Calculated properties

crystal & system & theory & remark & initial-state part of the Al 2p shift (relative to the mean line inside the amorphous Al2O3 without the defect) [eV] & final-state (screening) part of the Al 2p shift (relative to the mean line inside the amorphous Al2O3 without the defect) [eV] \\
\hline
amorphous ZrO2 on amorphous Al2O3 & Al atom (bonded to 5 O at 1.82 to 1.97 Å; 1.6 Å from the defect's centre; 0.1 Å into the amorphous ZrO2 from the interface) at an O vacancy (charge +1; spin moment 1 μB; 1.7 Å into the amorphous ZrO2 from the interface) in a stack & PBEsol ΔSCF on HSE06 geometries & atoms' shifts narrowly missed their lab check; one small model of the interface; includes a wider rearrangement of the stack; the carrier is trapped on other atoms nearby; the frozen core made Al's shifts 12% off in test molecules; includes this model's interface dipole & 0.68 & -0.34 \\